an antiparallel bilayer of Bi2SeTe2 sliding from AbCaB CbAcB to AbCaB AcBaC stacking, sites lettered from the bottom, anions in capitals by DFT (LDA) (remark: the same calculation in r2SCAN+rVV10 missed its lab check) -> width of a shear domain wall in the Frenkel–Kontorova model 3.01 nm
two α-In₂Se₃-type In₂Te₃ layers, the upper one fourfold side down and the lower one fourfold side up, sliding from AcBbA BcCaB to AcBbA CaAbC stacking, stacking listed bottom to top, anions in uppercase by optB86b-vdW (remark: the same calculation in r2SCAN+rVV10 missed its lab check; a layer's own planes slip at some shifts, so it may keep its form only by symmetry; sensitive to the choice of valence shells) -> width of a shear domain wall in the Frenkel–Kontorova model 3.08 nm